{"formula": "LuPdAl", "sg": "P31m, #157", "case": "Ag_Pd (6-fold site), 1 in every 9 substituted", "xc": "DFT (r2SCAN)", "density of states within about 0.4 eV of the Fermi level [states/eV per atom]": 0.557}
{"formula": "hcp Ru", "case": "Hf_Ru, 1 in every 36 substituted", "xc": "DFT-PBEsol", "density of states within about 0.4 eV of the Fermi level [states/eV per atom]": 0.824}